DFT results

a free-standing (011) film of 8 cation layers cut from polar orthorhombic (Pca21) HfO2, polar axis c, with 1 H2O taken up on each face per 37 Å² cell; r2SCAN+rVV10 (remark: not checked against measurements); average M–O_3c bond length on the positive polar face: 2.11 Å; average q_Bader of O bound to 3 cations (P+ face): -1.31 e; average length of the bond from OH to its 1 coordinating metal ion at the positive polar termination: 2.01 Å; mean Bader charge of OH ligands bound to 1 cation on the face at the positive end of the polarization: -0.67 e; ⟨d(M–OH)⟩ for μ_2-OH on the P+ face: 2.18 Å; Bader charge averaged over OH species bonded to 2 cations at the surface with positive bound charge: -0.70 e
a free-standing (111) film of 5 cation layers cut from polar orthorhombic (Pca21) Hf0.5Zr0.5O2, polar axis c, Hf and Zr in alternate planes, with 2 × (OH⁻ added on the positive face and H⁺ added on the negative face) per 45 Å² cell; r2SCAN+rVV10 (remark: not checked against measurements; it may have no barrier to the lower form; only metastable); average bond length of 3-fold coordinated O at the negative polar surface: 2.16 Å; mean Bader charge on O atoms coordinated to 3 cations on the negatively poled surface: -1.34 e; average bond length of 4-fold coordinated O at the negative polar surface: 2.19 Å; mean Bader charge on O atoms coordinated to 4 cations on the negatively poled surface: -1.34 e; average cation–OH bond length for 2-fold coordinated OH on the negative polar surface: 2.21 Å; mean q_Bader of OH bound to 2 cations (P− surface): -0.71 e
isolated slab with 5 metal-atom layers built from bulk non-polar Pbcn ZrO₂ in the (111) orientation, indexed with a = 5.0 Å, b = 5.6 Å, c = 5.2 Å, 2 × (O → NH) per 48 Å² on each surface; r2SCAN+rVV10 (remark: not checked against measurements; the Pbcn crystal isn't quite a minimum; it may have no barrier to the lower form; only metastable); mean cation–O bond length for 3-coordinate O at the surface: 2.17 Å; ⟨q_Bader⟩ of surface O_3c: -1.34 e